According to LC-ωPBE-D3(BJ)/SMD//B3LYP-D4, CH3COOH(aq) + Si(OH)3(OSiF3)(aq) → SiF3(OC(O)(CH3))(aq) + Si(OH)4(aq) (undissociated species, c = 1 mol/L, pure H2O as implicit solvent only) (remark: checked against only a few measurements) has a Gibbs free energy of reaction at 25 °C of 42.9 kJ mol⁻¹. According to r²SCAN+rVV10//rev-vdW-DF2, Rh(C2H4)2Cp adsorbed on Rh(211) precovered with 7.9 O per nm² (1.78 nm² of surface per periodic cell) (remark: the same calculation in rev-vdW-DF2 missed its lab check on clean surfaces; the slab's lower magnetic state isn't used) has a formation energy (against Rh(C2H4)2Cp(g)) of -1.46 eV and a coverage-induced change in adsorption energy from the clean surface (positive if weaker) of 2.04 eV. At the PBE0-D3(BJ)/SMD//B3LYP-D4 with no outer waters level, the aqueous conversion of [Pd(CH2N5)(CH3N5)(OH)(H2O)] (square planar, singlet, ligand bound by 2 ring N, protonated at ring N) to [Pd(CH2N5)2(H2O)2] (square planar, singlet, ligand bound by 2 ring N) (balanced by liquid water; ligand, in any protonation state: 5-aminotetrazolate) (remark: not checked against measurements) shows a standard Gibbs energy change at 25 °C of 1.8 kJ mol⁻¹. According to LDA on r²SCAN+rVV10 geometries, a P-3m1 hexagonal La2O3 (01-11) film, free-standing, 6 cation layers (2×1 slab with NH3 adsorbed on both sides, 3 per 55 Å² on each, indexed to a 3.9 × 3.9 × 6.1 Å cell) (remark: not checked against measurements; some molecules are loosely bound and turn easily; sensitive to the arrangement of H) has an abs. face-to-face vacuum-level offset of 0.00 eV. At the r2SCAN level, a Ga atom (bonded to 4 O; 3.87 Å from the defect) at an O vacancy (charge 0; the missing O was bonded to 3 In and 1 Ga; nearest metals Ga at 1.8 Å, In at 2.0 Å, In at 2.0 Å, In at 2.8 Å and In at 3.6 Å) in amorphous In-Ga-O with In:Ga = 1:2 (remark: not checked against measurements; a learned potential made the glass; with the core hole its sign may differ) shows an initial-state Ga 1s core-level binding energy shift relative to the Ga average in the defect-free film of -0.06 eV and an initial-state Ga 1s core-level binding energy shift relative to the same atom in the defect-free structure of 0.03 eV. At the LAK on r²SCAN geometries level, an O atom (bonded to 1 In and 3 Ga at 1.86 to 2.65 Å) in amorphous In-Ga-O with In:Ga = 2:1 (defect-free, melt-quenched sample 4) (remark: such values missed their lab check; a learned potential made the glass) shows a C_Q (e²qQ/h) of ¹⁷O of 4.89 MHz. According to G0W0@ωB97X-D3(BJ)//ωB97X-D3(BJ), gaseous POBr (name: bromooxophosphorus) has an electron binding energy of occupied level 1, numbered downward from the highest with degenerate levels taken together of 10.9 eV, an electron binding energy of occupied level 2, numbered downward from the highest with degenerate levels taken together of 11.4 eV, an electron binding energy of occupied level 3, numbered downward from the highest with degenerate levels taken together of 14.2 eV, an electron binding energy of occupied level 4, numbered downward from the highest with degenerate levels taken together of 14.9 eV and an electron binding energy of occupied level 5, numbered downward from the highest with degenerate levels taken together of 18.6 eV. At the PBE0-D3(BJ)/SMD//B3LYP-D4 level, the breaking of the Sn-O bond in a cluster model of SnO, Sn(OH)-OSnOH, on reaction with OH⁻ in the aqueous phase (reactants plus 3 explicit H2O, etchant conc. 1 M, hydrolysis route) (remark: this method missed its lab check; the change with temperature is unreliable; rough, as its top isn't a saddle; the metal has fewer neighbors than in many solids, so may react far more easily than its film; the metal may hold too few waters; ωB97M-V's barriers on metals are below measured ones; forms with a further bridge, which can be much lower, were left out) shows a base-10 logarithm of the per-bond Eyring rate in s⁻¹ at 80 °C and an etchant concentration of 1 mol L⁻¹ of 8.5. According to r2SCAN, beryllium telluride (space group F-43m, #216) (sheared along [11-2] on (111), cell otherwise free to relax) has a normal strain εn across the shear plane at γ = 1.4% of 0.0 %, a normal strain εn across the shear plane at γ = 3.5% of 0.0 %, a normal strain εn across the shear plane at γ = 7% of 0.1 %, a normal strain εn across the shear plane at γ = 10.5% of 0.2 %, a normal strain εn across the shear plane at γ = 14% of 0.4 % and a normal strain εn across the shear plane at γ = 17.5% of 0.5 %. According to HSE06, interstitial Au in CaF2 (space group Fm-3m) (remark: a lower state may be missing; the guest may have taken a host atom's site; a further charge may be stable; the carriers may be the host's own; a charge may not be stable; this method missed its lab check) has a maximum stable charge state of 3 e. At the r²SCAN-D4/SMD//B3LYP-D4 level, solution-phase oxidation of the Ge-Ge linkage of Ge(GeH3)3-GeH3 (a molecular cluster representing germanium) by H2O2 together with NH3 in water (3 extra waters included explicitly, relative to the preassociated etchant at 1 M, single-step oxidation path) (remark: this method missed its lab check; ωB97M-V's barriers for Ge and SiGe are far above those from measured etch rates) shows a largest free energy barrier at 25 °C measured from the reactants or any preceding minimum of 91.9 kJ mol⁻¹ and a log10 of the pseudo-first-order Eyring rate constant per bond in s⁻¹ at 25 °C and 1 mol/L preassociated etchant of -3.3. At the r²SCAN+rVV10 level, the band of the antisymmetric C-H stretch of CH3 bonded to N (the lower in wavenumber of 2 such; 2 modes per cell) at the reacting site before the step O-H* + (O)2Hf(C5H5)(NMe2)* → (O)3Hf(C5H5)* + HNMe2 (earlier: HfCp(NMe2)3 binds at O-H and loses NMe2 as HNMe2, then the grafted group loses NMe2 as HNMe2 to another O-H) on amorphous SiO2 with a surface OH density of 4.1 nm⁻² (cell covering 1.5 square nanometres) (remark: not checked against measurements; one small patch, and a learned potential made the glass) shows an IR intensity per cell from the dynamic dipole normal to the surface of 29 km/mol. At the rev-vdW-DF2 level, the reaction Ru(chd)(CO)3* → Ru(CO)3* + chd* on Al-terminated RuAl(100) precovered with 4.3 C2H5 per nm² (1.61 nm² cell, chd: 1,3-cyclohexadiene) (remark: this method missed its lab check on clean surfaces' barriers; the clean surface's value is doubtful; it binds differently on the clean surface) shows a ΔETS relative to the clean surface (gas-phase reference for both) of 0.59 eV. At the r2SCAN level, a Zn atom (bonded to 4 O; 3.33 Å from the defect) at interstitial H (charge +1; as a hydroxyl; nearest metals Ga at 2.4 Å, Zn at 2.6 Å, In at 2.7 Å, Ga at 3.2 Å and Zn at 3.3 Å) in a-InGaZnO4 at a low density of 4.75 g/cm³ (remark: such values missed their lab check; a learned potential made the glass; includes a lasting rearrangement of the glass) shows a ⁶⁷Zn quadrupole coupling C_Q (eQV_zz/h) of -14.4 MHz and a quadrupolar asymmetry parameter ηQ of 0.80. According to r²SCAN+rVV10, a gain peak (mostly the rock of CH3 bonded to N; the lower in wavenumber of 2 such) in the infrared difference spectrum (after less before, reacting groups only, field normal to the surface, 20 cm-1 line width) of the step Ge-H* + Hf(NMe2)4 → Ge-Hf(NMe2)3* + HNMe2 on Ge(111), with one H on each top Ge atom (1.2 nm² cell) (remark: not checked against measurements; the product may have lower forms) has an IR intensity increase ΔI per cell, as one line of the same peak height of 4.6 km/mol. At the LAK on r²SCAN geometries level, an In atom (bonded to 5 O; to 4 O without the defect; 3.85 Å from the defect) at interstitial H (charge -1; as a hydroxyl; nearest metals Ga at 2.5 Å, In at 2.6 Å, In at 2.6 Å, Ga at 2.6 Å and In at 3.1 Å) in amorphous In-Ga-Zn oxide (In:Ga:Zn = 3:1:1) (remark: such values missed their lab check, which had only other elements; a learned potential made the glass; metals trap two of the electrons, and in HSE06 such forms are almost never as stable as charge +1) shows an indium-115 quadrupolar coupling C_Q of -128 MHz. According to r2SCAN, a Zn atom (bonded to 3 O and 1 H; to 5 O without the defect; 1.72 Å from the defect) at an O vacancy holding one H (charge +1; as H on metal; the missing O was bonded to 1 Ga and 3 Zn; nearest metals Zn at 1.7 Å, Zn at 2.3 Å, Zn at 2.5 Å, Zn at 2.6 Å and Ga at 3.3 Å) in amorphous Ga-Zn-O with Ga:Zn = 1:2 (remark: such values missed their lab check; a learned potential made the glass; includes a lasting rearrangement of the glass) has a ⁶⁷Zn quadrupole coupling C_Q (eQV_zz/h) of 7.0 MHz and a quadrupolar asymmetry parameter ηQ of 0.77. At the PBEsol level, nickel atoms randomly occupying aluminum lattice sites in trinickel aluminide (space group Pm-3m, #221) (defect site fraction 2.9/100 overall, 12% on Al sites, spin-polarized with FM initial guess) shows a mass per unit volume of 7.94 g/cc and a (V − V_perfect)/V_perfect at equal number of lattice sites (uncertainty ≥ 0.5 pp) of -0.4 %. At the rev-vdW-DF2 level, the reaction TaCp2(NH)* + H* → TaCp(NH)* + CpH* on N-terminated ε-TaN(10-11) (remark: this method missed its lab check; the barrier may be far too high, as the path may not begin at the reactant's lowest pose; the path's real top is probably higher; only an estimate, as no saddle converged) shows an activation energy relative to the separately adsorbed reactants of 2.31 eV. At the harmonic transition-state theory on RPBE//rev-vdW-DF2 level, cleavage of AlI2* into AlI* + I* on a D0₂₃ ZrAl3(110) slab terminated by Al shows a log10 of the forward rate constant in s⁻¹ at 200 °C of 10.9, a log10 of the forward rate constant in s⁻¹ at 300 °C of 11.1, a log10 of the forward rate constant in s⁻¹ at 400 °C of 11.3 and a log10 of the reverse rate constant in s⁻¹ at 300 °C, per site at unit coverages of 10.9. At the rev-vdW-DF2 level, the decomposition of surface-bound SiCl4 to surface-bound SiCl3 and Cl on Si-terminated NiSi2(111) bearing an Cl precoverage of 5.2 per nm² (1.15 nm² of surface per periodic cell) (remark: this method missed its lab check on clean surfaces' barriers) shows an Ea from the adsorbed reactant of 1.30 eV, an ETS − E(separately adsorbed products) of 1.52 eV and a transition-state level on the energy profile, with the gas-phase reactant as zero of 0.76 eV. At the HISS level, an O vacancy adjacent to Zr substituting for Ga (VO–ZrGa) in monoclinic gallium oxide (Ga site with 6 O neighbours at a mean 2.00 Å and O site with 3 Ga neighbours at a mean 1.87 Å, magnetic moment 0 μ_B at q = +1 and 1 μ_B at q = 0) (remark: the pair isn't bound at some charges; such values missed their lab check) shows a vertical photoionisation energy for electron release from charge state 0 of 1.89 eV. According to r²SCAN+rVV10, the etch step (*Si)2(*SiF)SiF + CF2(g) → (*Si)(*SiF)SiF-CF2-*Si (CF2 inserting into the Si-Si back bond) on Si(100)-(2×1):F with one F per dimer atom (computational cell spanning 1.18 nm² in the surface plane) has a r(Si–C) of the shorter new bond in the product of 1.89 Å and a length of the new Si-C bond in the product, longer of two of 1.96 Å. According to rev-vdW-DF2//r²SCAN+rVV10, SiH3(NiPr2) adsorbed on bare β-Si3N4(0001) (coverage 0.67 per nm², reacted: split into SiC6H14N (on N and Si), H (on Si) and 2 × H (on N), 1 Si-H and 2 C-H bonds opened) (remark: not checked against measurements; the surface is metastable, as it has a lower form; other products may be lower) has a reactive adsorption energy from the gas (negative if exothermic) of -6.88 eV.